Calculated properties

Q: What does PET-OMAD give for monoclinic ruthenium tetraphosphide?
A: The rise of pressure for each kelvin at fixed volume and 300 K by a learned potential is 2.62 MPa/K.

Task: estimate the PET-OMAD result for LiCaPt in P-62m.
Answer: rise of pressure for each kelvin at fixed volume and 300 K by a learned potential 2.44 MPa/K

Q: What does PET-MAD give for LaRuPO in P4/nmm?
A: The rise of pressure for each kelvin at fixed volume and 300 K by a learned potential is 2.25 MPa/K.

Q: What does PET-OMAD give for TiRuB in P-62m?
A: The rise of pressure for each kelvin at fixed volume and 300 K by a learned potential is 5.79 MPa/K.